Calculated properties

According to r²SCAN-D4//ωB97X-D3(BJ), the gas-phase dissociative electron attachment e⁻ + CoCp(CO)2 → CoCp(CO)⁻ + CO (remark: not checked against measurements; the double hybrid and the other functionals disagree) has a 0 K thermochemical limit for the reaction of 0.89 eV.